crystal & system & theory & result \\
\hline
reaction Rh(cod)(Cp)* → Rh(cyclo[CH2CH2CHCHCH2CHCHCH])(Cp)* + H* on Rh(211) precovered with 7.9 NH per nm² & 1.78 nm² cell, cod: 1,5-cyclooctadiene & rev-vdW-DF2 & C–H distance in the transition state, breaking bond 1.64 angstrom; imaginary frequency of the transition state (magnitude, rigid slab) 788 cm-1; Q_ads^TS (Bader, net) -0.06 e; ZPE correction to the forward barrier -0.14 eV \\
reaction Mo(CH2CHCH2)Cp(CO)2* + O* → Mo(cyclo[CCHCHCHCH])(CH2CHCH2)(CO)2* + OH* on Mo(110) precovered with 9.1 O per nm² & supercell area of 1.75 nm² & rev-vdW-DF2 & C–H distance in the transition state, breaking bond 1.43 angstrom; forming H-O bond distance at the TS 1.19 angstrom; imaginary frequency of the transition state (magnitude, rigid slab) 1213 cm-1; Q_ads^TS (Bader, net) -2.93 e; ZPE correction to the forward barrier -0.11 eV \\